r2SCAN+rVV10 with spin–orbit coupling predicts that intralayer Se_i in freestanding 1L-WSe2 (2H, biaxial strain ε = +2%) (remark: such values missed their lab check) has an E(1+/2+) - E_VBM of -0.55 eV, an E_CBM - E(1+/2+) of 1.72 eV and an ε(+2/+1) vs. vacuum of -5.72 eV.
HISS predicts that a complex of a substitutional B impurity at the Si site and a Si vacancy defect in 4H-CSi (space group #186) (at two h-type Si lattice sites, spin moment 1 μB in the 0 charge state and 0 μB in the -1 charge state) (remark: the same atoms are lower as another defect; may be a broken-symmetry spin state; the spin is unsure; this method missed its lab check) has an E(1-/0) - E_VBM of 1.18 eV and an E_CBM - E(1-/0) of 2.50 eV.
DD-RSH-CAM gives a substitutional Fe impurity at the Mo site in 3R-MoS2 (space group #160) (remark: less sure for a partly filled d or f shell; this method missed its lab check) an E(1-/0) - E_VBM of 0.40 eV, an E_CBM - E(1-/0) of 0.98 eV, an E(2-/1-) - E_VBM of 0.91 eV and an E_CBM - E(2-/1-) of 0.47 eV.
HISS gives a vacancy of Si next to interstitial Li in diamond cubic Si (space group Fd-3m) (net spin 3 μB at charge 0 and 2 μB at charge -1) (remark: the spin is unsure; this method missed its lab check) an E(1-/0) - E_VBM of 0.90 eV and an E_CBM - E(1-/0) of 0.51 eV.